Cr3 Mo1 Nb2 (R-3m), biaxial ε∥ = +0.5%, (0001) plane; PBEsol; lowest Γ-point phonon frequency excluding acoustic modes (imaginary reported as negative) 158.5 1/cm
Ir2Cu5 (C2/m); PBEsol; average DOS within approximately ±0.2 eV of the Fermi level 0.898 states/eV per atom; G_VRH 66.00 GPa; polycrystalline Young's modulus (Hill) 179.6 GPa; Poisson's ratio νH in the Hill approximation 0.360; vL (polycrystal) 4.720 km/s; transverse acoustic velocity vT in polycrystalline form 2.205 km/s
Ca1 Mg2 O8 P2 (P-3); HSE06; formation energy from the elements -2.9 eV per atom
Ga4BSb5 (I-4); PBEsol; harmonic average of the effective mass of holes over crystal directions 0.066 mₑ; G_VRH 37.66 GPa; polycrystalline Young's modulus (Hill) 93.24 GPa; second-order elastic constant C11 101.8 GPa; second-order elastic constant C12 33.77 GPa
C1 Mo1 N1 Nb1 (R3m), pressurized to 10 GPa; HSE06 (remark: without LO-TO splitting); highest phonon wavenumber at q = 0 (without LO–TO splitting) 759 1/cm
Ag2 Pb1 Se2 (P-3m1); PBEsol (remark: doubtful: the gap is so narrow that the bands may be inverted); harmonic average of the effective mass of holes over crystal directions 0.686 mₑ
BaOsO3 (Pm-3m), at 4 GPa; HSE06; atomic volume 12 Å³ per atom
ordered Cs0.75K0.25H (Cmmm); HSEsol; average electron effective mass 0.47 mₑ
orthorhombic KNbO3, biaxial ε∥ = +2.4%, (001) plane; PBEsol; strain energy 14.87 meV per atom; average of the two in-plane principal stresses (tension taken as positive) 7.424 GPa
As1 C2 Ta3 (P6_3/mmc); PBEsol; average DOS within approximately ±0.4 eV of the Fermi level 0.426 states/eV per atom; G_VRH 146.7 GPa; polycrystalline Young's modulus (Hill) 370.4 GPa; second-order elastic constant C11 418.0 GPa; second-order elastic constant C12 125.6 GPa; second-order elastic constant C13 212.6 GPa
Br1 Cl3 Pb1 Sr1 (Pmm2); PBEsol (remark: doubtful); average ε∞ 4.037; orientationally averaged refractive index in the long-wavelength limit 2.009
AuCuAl2Se4 (I-4); SevenNet-0 (machine-learned potential); lowest Γ-point phonon frequency excluding acoustic modes (imaginary reported as negative) 18.68 1/cm